DFT results

* ScAg5 [P4/mmm], Cu substituting for Ag (next to 10 Ag), 1 in 20: GGA-PBEsol DOS near EF (about ±0.4 eV) 0.443 states/eV per atom
* Sc2Co4MgZn [Amm2]: GGA-PBEsol DOS near EF (about ±0.4 eV) 1.012 states/eV per atom, shear modulus (VRH average) 62.65 GPa, VRH Young's modulus 162.7 GPa, maximum zone-centre phonon frequency ω_max of the modelled cell 360.5 cm-1, ΔH_mix relative to ScCo2Zn (Cmcm) and ScCo2Mg (Cmcm) 12.12 meV atom⁻¹, Poisson's ratio νH in the Hill approximation 0.298
* Co2AlSi2 [P-3m1], tin atom occupying a cobalt lattice site, sublattice concentration 1/12: r²SCAN DOS near EF (about ±0.4 eV) 0.233 states/eV per atom
* B2 ScAl: WC DOS near EF (about ±0.4 eV) 0.530 states/eV per atom
* CaAg6Ga4 [P-6m2]: EV93 DOS near EF (about ±0.4 eV) 0.363 states/eV per atom
* Nb2W2S5Te3 [P3m1], tantalum atom occupying a niobium lattice site (site 2 of 2), sublattice concentration 1/6: r²SCAN+D3(BJ) DOS near EF (about ±0.4 eV) 0.448 states/eV per atom
* Pt3In [C2/m]: r²SCAN+SOC DOS near EF (about ±0.4 eV) 0.581 states/eV per atom
* MgCuSnS4 [Imma], zinc atom occupying a magnesium lattice site, sublattice concentration 1/4: GGA-PBEsol DOS near EF (about ±0.4 eV) 0.605 states/eV per atom
* Ni3InC [R-3m], nitrogen atom occupying a carbon lattice site, sublattice concentration 1/7: r²SCAN+SOC DOS near EF (about ±0.4 eV) 0.471 states/eV per atom
* K8Na3Tl13 [R-3m], Cs substituting for K (12-fold site), 1 in 8: optB88-vdW DOS near EF (about ±0.4 eV) 0.468 states/eV per atom
* A15-type V3Ge, magnesium atom occupying a germanium lattice site, sublattice concentration 1/8: GGA-PBEsol DOS near EF (about ±0.4 eV) 1.284 states/eV per atom
* LaRhSi3 [I4mm], gallium atom occupying a silicon lattice site (5-fold site), 16.7% Ga-doped: rev-vdW-DF2 DOS near EF (about ±0.4 eV) 0.324 states/eV per atom
* Hf6NiPd5Ga6 [P3], far pair: HSE DOS near EF (about ±0.4 eV) 0.267 states/eV per atom
* Ti5Ni5Ge6 [Pm], neutral antisite titanium on the nickel sublattice (site 4 of 4), supercell of 32 atoms: BEEF-vdW DOS near EF (about ±0.4 eV) 0.751 states/eV per atom
* TaWN2 [P3m1]: LDA DOS near EF (about ±0.4 eV) 0.602 states/eV per atom
* MnFeCo2 [P4/mmm], Ni substituting for Fe, 12.5% Ni: GGA-PBEsol DOS near EF (about ±0.4 eV) 0.796 states/eV per atom, spin polarisation of the electronic states near the Fermi level 19.82 %, total magnetization of the cell 67.67 μ_B, maximum spin magnetic moment on a single atom 2.812 μ_B
* Ca3Sn [P63/mmc], neutral tin self-interstitial, supercell of 24 atoms: GGA-PBEsol DOS near EF (about ±0.4 eV) 0.437 states/eV per atom
* TaSeS [Cm]: MS-PBEl DOS near EF (about ±0.4 eV) 0.472 states/eV per atom
* MnRu3In4Sn4 [P4]: GGA-PBEsol DOS near EF (about ±0.4 eV) 0.699 states/eV per atom, spin polarisation of the electronic states near the Fermi level -8.44 %, maximum spin magnetic moment on a single atom 2.777 μ_B, ΔH_mix relative to RuInSn (P4/mbm) and MnInSn (P4/mbm) 2.161 meV atom⁻¹
* Sn7Ge6Si3 [P3m1], neutral antisite tin on the germanium sublattice (site 5 of 6), supercell of 48 atoms: HISS DOS near EF (about ±0.4 eV) 0.079 states/eV per atom
* TaMoN [P4/nmm], selenium atom occupying a nitrogen lattice site, 25% Se-doped: GGA-PBEsol DOS near EF (about ±0.4 eV) 0.338 states/eV per atom
* V3S5 [P1], neutral sulfur vacancy defect (site 1 of 10), supercell of 32 atoms: LDA DOS near EF (about ±0.4 eV) 0.624 states/eV per atom, spin polarisation of the electronic states near the Fermi level 16.32 %, total magnetization of the cell 4.616 μ_B, maximum spin magnetic moment on a single atom 2.215 μ_B
* Ba2ScZrO6 [Fm-3m], neutral zirconium self-interstitial, supercell of 30 atoms: HSE DOS near EF (about ±0.4 eV) 0.081 states/eV per atom
* TiW2NbSe8 [P-6m2]: r²SCAN+rVV10 DOS near EF (about ±0.4 eV) 0.326 states/eV per atom